| compound | symmetry | method | result |
|---|---|---|---|
| TlInCl2 | P213 | r²SCAN+rVV10 | volume 28.9 Å³ per atom |
| tetragonal Ag2MgNd2 | P4/mbm | DFT-r2SCAN | density 6.69 g/cm³; energy above competing phases 6 meV/atom; states at Fermi level 0.91 per eV per atom |